Calculated properties

Q: What does r²SCAN give for CaY<sub>3</sub>Zn<sub>4</sub> [P4/mmm, #123]?
A: The partial DOS of Ca 3d states at E<sub>F</sub> per eV and Ca atom is 0.45, the partial DOS of Y 4d states at E<sub>F</sub> per eV and Y atom is 0.91 and the partial DOS of Zn 3d states at E<sub>F</sub> per eV and Zn atom is 0.011.

Task: estimate the r²SCAN result for CaYPd<sub>5</sub>As<sub>2</sub> [P4/mmm, #123].
Answer: partial DOS of Ca 3d states at E<sub>F</sub> per eV and Ca atom 0.090, partial DOS of Y 4d states at E<sub>F</sub> per eV and Y atom 0.29, partial DOS of Pd 4d states at E<sub>F</sub> per eV and Pd atom 0.15, partial DOS of As 4s states at E<sub>F</sub> per eV and As atom 0.026 and partial DOS of As 4p states at E<sub>F</sub> per eV and As atom 0.20